Calculated properties

Q: What does r2SCAN give for a neutral V_Pt center in BaMg₃Pt₂ (space group #12) (Pt-rich conditions)?
A: The ΔEf is 1.74 eV.

Task: estimate the r2SCAN result for the (211) OsTa₄ surface (space group #87).
Answer: WF 3.76 eV

Q: What does r2SCAN give for scandium dioxide (space group #12)?
A: The compression modulus is 191 GPa.

Q: What does r2SCAN+rVV10 give for the (0001) ordered Bi₂Se₀.₅S₂.₅ surface (space group #166)?
A: The surface energy σ is 0.14 J/m².

Q: What does r2SCAN give for Cu₄Nb₅Si₄ (space group #87)?
A: The density is 7.42 g/cm^3, the energy above the lowest-energy combination of other phases is -13 meV atom⁻¹, the atomization energy per atom is 5.65 eV per atom and the density of states at the Fermi level is 0.28 per eV per atom.

Q: What does r2SCAN give for Au in dilute solid solution in N₈ScZr₆ (space group #225)?
A: The solution energy of Au relative to its pure element is 2.02 eV, the enthalpy of solution of Au at saturation is 2.02 eV and the Au impurity relaxation volume Ω_rel is 8.9 Å^3.

Task: estimate the r2SCAN result for the (10-10) InSc₂Se surface (space group #194) (remark: on (10−10), N next to Sc, H to In and Sc).
Answer: r²SCAN co-adsorption energy of adjacent NH₃ fragments -1.48 eV

Task: estimate the r2SCAN result for La₄O₁₈PtSi₅ (space group #1).
Answer: magnetic moment 0.00 Bohr magnetons per atom